DFT results

- Sn4S5Se3 (Pm), Pm order with 54% unlike pairs: MACE-MPA-0+D3(BJ) (machine-learned potential) total energy with respect to the Pm configuration with 50% unlike-atom pairs 0.505 meV per atom
- ordered MoS₁.₂₅Se₀.₇₅ (Pm), Pm order with 35% unlike pairs: LDA (remark: doubtful: it includes the strain energy of another functional's geometry) total energy with respect to the Pm configuration with 50% unlike-atom pairs 5.636 meV per atom
- HfTaN (Pmn2₁), Pmn21 order with 50% unlike pairs: MACE-MPA-0 (machine-learned potential) total energy with respect to the Pm configuration with 50% unlike-atom pairs 11.10 meV per atom
- ordered InSe₀.₅S₀.₅ (Pm), Pm order with 56% unlike pairs: PBE+D3(BJ) total energy with respect to the Pm configuration with 50% unlike-atom pairs -0.732 meV per atom